Calculated properties

Crystal & Case & Functional & Remark & Electron affinity [eV] \\
\hline
BiSb3SeTe5 & nanosheet, in-plane uniaxial ε = +4%, ⊥ shortest lattice translation, other dimensions kept constant & LDA & doubtful & 4.88 \\
HfSnSSe3 & nanosheet & HSE06 & - & 6.00 \\
In2Si2P3Br3 & nanosheet & mTASK & doubtful & 3.25 \\
Al2Si2P3Br3 & nanosheet & mTASK & doubtful & 2.54 \\
B2NP & nanosheet & r²SCAN & - & 3.58 \\
B2NSb & sheet, +2.25% biaxial strain in its plane & PBE0@PBE & - & 3.67 \\
indium monosulfide & nanosheet & r²SCAN & - & 4.37 \\
GeBiSbTe4 & sheet, +1.2% biaxial strain in its plane & HSEsol & doubtful & 5.16 \\
SnSe & sheet & PBEsol & - & 3.51 \\
SnMoS4 & nanosheet & HSE12s & - & 5.96 \\
UNI & nanosheet & PBEsol+SOC & - & 3.88 \\
Sn4Se3Te & nanosheet, biaxial in-plane strain ε = +1.5% & HSE06 & - & 3.23 \\